Task: estimate the HSE06 on r²SCAN geometries result for an O atom (bonded to 3 Zn; to 4 Zn without the defect; 2.97 Å from the defect) at an O vacancy holding one H (charge +1; as H on metal; the missing O was bonded to 1 Ga and 3 Zn; nearest metals Ga at 1.7 Å, Zn at 1.9 Å, Zn at 2.5 Å, Zn at 2.6 Å and Zn at 3.2 Å) in amorphous In-Ga-Zn oxide (In:Ga:Zn = 1:1:4) (remark: such values missed their lab check; a learned potential made the glass; includes a lasting rearrangement of the glass).
Answer: C_Q(¹⁷O) 4.30 MHz

Q: What does HSE give for a substitutional W impurity at the Hf site complexed with an interstitial H atom in HfO₄Zr (No. 7) (ordered alloy, ground-state structure in each charge state) (remark: the supercell may bias an open shell's anisotropy; not checked against measurements)?
A: The biaxial strain coefficient of the formation energy, (001) plane, tensile strain positive, charge state q = 0 is 5 meV/% and the strain coefficient of the formation energy for uniaxial stress along [100], tension positive, charge state q = 0 is 16 meV/%.

Task: estimate the r²SCAN result for an O atom (bonded to 1 In, 1 Ga and 1 Zn; 2.25 Å from the defect) at interstitial H (charge +1; as a hydroxyl; nearest metals In at 2.5 Å, Zn at 2.5 Å, Zn at 2.7 Å, Zn at 2.7 Å and In at 2.7 Å) in a-InGaZnO₄ (cooling rate 270 K/ps) (remark: not checked against measurements; a learned potential made the glass; without the cell's charged background, about 0.2 eV higher per unit of positive charge; with the core hole its sign may differ).
Answer: initial-state O 1s core-level binding energy shift relative to the O average in the defect-free film -0.40 eV and initial-state contribution to the O 1s binding energy shift, referenced to the same atom with no defect present 0.01 eV

Task: estimate the LC-ωPBE-D3(BJ)/SMD//B3LYP-D4 result for the aqueous cleavage of the Si-O bond of Si(OSi(OH)3)F2-OSi(OH)3 (a cluster model of SiO2) by HF (3 extra explicit H2O, [etchant] = 1 M, associative pathway) (remark: this method missed its lab check).
Answer: Gibbs free energy barrier at 25 °C (largest rise from the reactants or any preceding minimum) 40.2 kJ/mol and base-10 logarithm of the per-bond Eyring rate in s⁻¹ at 25 °C and an etchant concentration of 1 mol L⁻¹ 5.8

Task: estimate the B2GP-PLYP-D3(BJ)//ωB97X-D3(BJ) result for the gas-phase dissociation Ru(CO)(PMe3) → Ru(CO) + PMe3 (remark: not checked against measurements; a ground state's spin is unsure).
Answer: BDE at 0 K 2.26 eV

Q: What does scalar-relativistic r²SCAN give for a pair of neutral B and K atoms in vacuum (most stable electronic state found, E = 0 for the dissociated atoms) (remark: not checked against measurements)?
A: The energy relative to the separated atoms at R = 0.3 Å is 993.8 eV, the energy relative to the separated atoms at R = 0.35 Å is 690.2 eV, the energy relative to the separated atoms at R = 0.4 Å is 496.4 eV, the energy relative to the separated atoms at R = 0.45 Å is 369.9 eV, the energy relative to the separated atoms at R = 0.5 Å is 285.1 eV and the energy relative to the separated atoms at R = 0.6 Å is 180.6 eV.

Q: What does rev-vdW-DF2 on r²SCAN+rVV10 geometries give for one CO molecule on free-standing pristine hexagonal bilayer SiO2 (remark: r2SCAN+rVV10 missed its lab check on the few such cases measured; partly strain, at r2SCAN+rVV10's lattice constant)?
A: The ETS − E_sheet − E_gas for permeation is 0.77 eV, the energy barrier Eb for crossing the membrane from the physisorption well is 0.87 eV and the activation energy Ea from the in-pore minimum to the highest point of the crossing path is 0.68 eV.

Q: What does r²SCAN-D4//ωB97X-D3(BJ) give for the gas-phase dissociative electron attachment e⁻ + MoO2Cl(OiPr) → MoO2(OiPr) + Cl⁻ (remark: not checked against measurements)?
A: The thermochemical threshold at 0 K is 0.89 eV.

Q: What does PBE0-D3(BJ)//ωB97X-D3(BJ) give for gaseous MoCp(allyl) (name: (allyl)(cyclopentadienyl)molybdenum) (remark: a ground state's spin is unsure)?
A: The electronic energy difference (singlet minus triplet) is 0.06 eV.

Task: estimate the r²SCAN+rVV10 result for a 4-layer stack of WS2 in AbA BcB AbA BcB stacking (sites lettered from the bottom, anions in capitals, doped by two symmetric gates, carriers at 300 K, atoms held fixed) (remark: not checked against measurements).
Answer: fractional carrier population of layer 1 from the bottom at a p-type doping of 3×10¹³ cm⁻² 0.17, fractional carrier population of layer 2 from the bottom at a p-type doping of 3×10¹³ cm⁻² 0.34, fractional carrier population of layer 3 from the bottom at a p-type doping of 3×10¹³ cm⁻² 0.30, fractional carrier population of layer 4 from the bottom at a p-type doping of 3×10¹³ cm⁻² 0.19, fractional carrier population of layer 1 from the bottom at a p-type doping of 1×10¹³ cm⁻² 0.12 and fractional carrier population of layer 2 from the bottom at a p-type doping of 1×10¹³ cm⁻² 0.40

Q: What does RPBE+D4 give for S substituting for Co at the coincidence interface of B20 CoSi(001) with two sheets of graphene (one solute atom per 0.77 nm², matched at 4:15 surface cells, rotated by 15°, graphene strained by 0.8% and -3%) (remark: the same calculation in r2SCAN missed its lab check; an idealized interface, with no sites tried inside the graphene; the interface was relaxed in a higher electronic state; a lower, rearranged form isn't counted; the host has moments that may be an artifact)?
A: The Rice-Wang ΔW_sep per solute, solute retained on the cleaved CoSi surface (< 0 embrittling) is -0.72 eV.

Task: estimate the rev-vdW-DF2//r²SCAN+rVV10 result for the reaction O-H* + Hf(NMe2)4 → O-Hf(NMe2)3* + HNMe2 (Hf(NMe2)4 = tetrakis(dimethylamido)hafnium) at a full inhibitor layer of (diethylamino)trimethylsilane (bound by SiMe3(NEt2) + H* → SiC3H9* + C4H11N; 2.5 per nm²), less one molecule per cell, on amorphous HfO2 with 6.7 OH per nm² (1.19 nm² cell) (remark: not checked against measurements; from a constrained structure, not a true saddle; one patch of a glass that a learned potential made; the top may be a constrained point on the way into the layer).
Answer: ΔETS (vs. separated reactants) -0.56 eV and transition-state energy difference between the inhibited and uninhibited surfaces (inhibited − uninhibited, each at its best site) 1.11 eV

Q: What does ωB97M-V//r²SCAN+rVV10 give for the reaction O-H* + O-SiH2(NHtBu)* → (O)2SiH2* + tBuNH2 (later ligand exchange; following O-H* + SiH2(NHtBu)2 → O-SiH2(NHtBu)* + tBuNH2; the grafted Si is bonded to one O of the surface) on hydroxylated α-Al₂O₃(0001) surface (15.3 bridging OH nm⁻²) (1.37 nm² surface cell) (remark: not checked against measurements)?
A: The overall reaction energy to separated products, best site found is 0.52 eV.

Q: What does r²SCAN give for an O atom (bonded to 2 In and 2 Zn; 3.97 Å from the defect) at interstitial H (charge -1; as H on metal; nearest metals Zn at 1.6 Å, In at 2.1 Å, In at 3.1 Å, In at 3.6 Å and Zn at 3.6 Å) in amorphous In-Zn-O with In:Zn = 2:1 (remark: not checked against measurements; a learned potential made the glass; usually not the lowest form at this charge; without the cell's charged background, about 0.2 eV higher per unit of positive charge; with the core hole its sign may differ)?
A: The initial-state O 1s core-level binding energy shift relative to the O average in the defect-free film is 0.01 eV and the initial-state contribution to the O 1s binding energy shift, referenced to the same atom with no defect present is -0.03 eV.

Task: estimate the r²SCAN result for a Zn atom (bonded to 4 O; 3.20 Å from the defect) at an O vacancy holding one H (charge -1; as H on metal; the missing O was bonded to 3 In and 1 Zn; nearest metals In at 1.7 Å, Zn at 2.1 Å, In at 2.5 Å, In at 2.6 Å and In at 3.4 Å) in amorphous oxide with a metal composition of In:Ga:Zn = 5:1:3 (remark: such values missed their lab check; a learned potential made the glass; it may ionize in a larger cell; metals trap two of the electrons, and in HSE06 such forms are almost never as stable as charge +1).
Answer: nuclear quadrupole coupling constant C_Q of ⁶⁷Zn 17.6 MHz and electric field gradient asymmetry parameter 0.62

Task: estimate the rev-vdW-DF2 result for F adsorbed on free-standing single-layer InSe (remark: the same atoms are lower as another defect; not checked against measurements).
Answer: binding energy of the free neutral atom to the sheet (positive if bound) 2.53 eV